Computed values

* aqueous oxidation of the Si-H bond of SiH(SiH3)2-H (a cluster model of silicon) by H2O2 with HCl, 3 additional explicit water molecules, 1 M preassociated etchant, single-step oxidation: ωB97M-V/SMD//B3LYP-D4 (remark: this method missed its lab check; the change with temperature is unreliable; probably too high, as this functional overestimates saddles with a long O-O bond) largest free energy barrier at 80 °C measured from the reactants or any preceding minimum 149.2 kJ mol⁻¹, log10(k_Eyring/s⁻¹) per bond at 80 °C with 1 mol/L pre-associated etchant -9.2
* aqueous cleavage of the Sn-O bond of Sn(OH)3-OGa(OH)2(H2O) (a cluster model of an oxide of In, Ga, Zn or Sn, such as IGZO or ITO) by acid hydrolysis with H3O⁺, hydrolytic pathway, 1 M etchant, 3 added explicit waters: ωB97M-V/SMD//B3LYP-D4 (remark: this method missed its lab check; the change with temperature is unreliable; the metal has fewer neighbors than in many solids, so may react far more easily than its film; the metal may hold too few waters; ωB97M-V's barriers on metals are below measured ones; forms with a further bridge, which can be much lower, were left out) largest free energy barrier at 80 °C measured from the reactants or any preceding minimum 44.0 kJ mol⁻¹, per-bond log10 TST rate (rate in s⁻¹) for 1 M etchant at T = 80 °C 6.4, largest free energy barrier at 160 °C measured from the reactants or any preceding minimum 44.8 kJ mol⁻¹, per-bond log10 TST rate (rate in s⁻¹) for 1 M etchant at T = 160 °C 7.5
* aqueous cleavage of the Si-O bond of Si(CH3)(OCH3)(CH2OC(O)(C(CH3)(=CH2)))-OCH3 by OH⁻, 3 additional explicit water molecules, 1 M etchant, associative mechanism: ωB97M-V/SMD//B3LYP-D4 (remark: this method missed its lab check; the change with temperature is unreliable) largest free energy barrier at 80 °C measured from the reactants or any preceding minimum 66.1 kJ mol⁻¹, per-bond log10 TST rate (rate in s⁻¹) for 1 M etchant at T = 80 °C 3.1
* breaking of the Si-O bond in a cluster model of SiO2, Si(OH)3-OSiH3, on reaction with H2PO4⁻ in the aqueous phase, 3 additional explicit water molecules, 1 M etchant, associative mechanism: ωB97M-V/SMD//B3LYP-D4 (remark: this method missed its lab check; the change with temperature is unreliable) largest free energy barrier at 80 °C measured from the reactants or any preceding minimum 73.6 kJ mol⁻¹, per-bond log10 TST rate (rate in s⁻¹) for 1 M etchant at T = 80 °C 2.0, largest free energy barrier at 160 °C measured from the reactants or any preceding minimum 90.9 kJ mol⁻¹, per-bond log10 TST rate (rate in s⁻¹) for 1 M etchant at T = 160 °C 2.0